{"compound": "Rh5Cu2", "space_group": "Immm", "system": "+2.4% [001] uniaxial strain", "method": "DFT-r2SCAN", "remark": "doubtful: the average over energy may be far from the value at the Fermi level itself, and can even change the other way", "DOS within ~0.2 eV of EF [states/eV per atom]": 1.257}
{"compound": "Nb2GaC", "space_group": "R3m", "method": "DFT-HSE06", "formation energy per atom [eV atom⁻¹]": -0.68}
{"compound": "KLiTlSb", "space_group": "R3m", "method": "DFT-PBEsol", "average volume per atom [Å3/atom]": 31.4}
{"compound": "MgZrCo2", "space_group": "Fm-3m", "method": "DFT-PBEsol", "bulk elastic modulus [GPa]": 145}
{"compound": "AsS2", "space_group": "C2/m", "system": "-1% [010] uniaxial strain", "method": "GW (G0W0@r2SCAN)", "calculated electronic band gap [eV]": 1.66}
{"compound": "KGaPbS4", "space_group": "I-4", "method": "PBEsol+D3(BJ)", "calculated Eg (direct) [eV]": 1.663}
{"compound": "Sc2BiSbO6", "space_group": "R3", "method": "DFT-HSE06", "average volume per atom [Å3/atom]": 14.8}
{"compound": "CrIr3Ru2", "space_group": "Amm2", "system": "-1.5% [010] uniaxial strain", "method": "DFT-r2SCAN", "cell length a [Å]": 4.292, "lattice parameter b [Å]": 2.664, "c [Å]": 14.11, "calculated density [g/cc]": 17.11, "mean NN distance [Å]": 2.633, "smallest first-neighbour distance of ruthenium [Å]": 2.616}
{"compound": "RbTlSc2Se4", "space_group": "P-6m2", "method": "SevenNet-0 (machine-learned potential)", "bulk elastic modulus [GPa]": 39}
{"compound": "K2MnBr4", "space_group": "I4/mmm", "method": "DFT-r2SCAN", "remark": "not the ground state", "directional harmonic mean hole mass ⟨1/mh*⟩⁻¹ [m0]": 0.513, "VRH shear modulus G [GPa]": 8.69, "polycrystalline Young's modulus (Hill) [GPa]": 22.82, "single-crystal elastic constant C11 [GPa]": 37.77, "single-crystal elastic constant C12 [GPa]": 8.95, "single-crystal elastic constant C13 [GPa]": 13.10}
{"compound": "magnesium pyrophosphate", "space_group": "P21/c", "method": "DFT-r2SCAN", "calculated Eg (direct) [eV]": 6.593}
{"compound": "MgCuAlTe3", "space_group": "Cm", "method": "DFT-HSE06", "calculated electronic band gap [eV]": 1.82}
{"compound": "Mn2PbAl", "space_group": "P4/mmm", "method": "DFT-PBEsol", "DOS within ~0.2 eV of EF [states/eV per atom]": 0.596, "mean Fermi speed [10⁵ m/s]": 3.684, "spin polarization around the Fermi energy [%]": -18.60, "single-crystal elastic constant C11 [GPa]": 166.3, "single-crystal elastic constant C12 [GPa]": 45.21, "single-crystal elastic constant C13 [GPa]": 58.93}
{"compound": "BiVF6", "space_group": "Fm-3m", "method": "PBEsol+DMFT", "largest paramagnetic-state d-shell local moment at long times [μB]": 1.965, "max. instantaneous d moment [μB]": 2.079}
{"compound": "BeHg3S4", "space_group": "P-43m", "system": "(001)-plane biaxial strain: -1.2%", "method": "AM05", "calculated Eg (direct) [eV]": 0.597}
{"compound": "Ta2WS4Se2", "space_group": "P3m1", "method": "r2SCAN+rVV10", "remark": "doubtful: it includes the strain energy of another functional's geometry", "formation energy per atom [eV atom⁻¹]": -1.03}